| compound | space group | method | electronic density of states near the Fermi level (within about 0.4 eV) [states/eV per atom] |
|---|---|---|---|
| W2C | P-31m | DFT-PBE | 0.549 |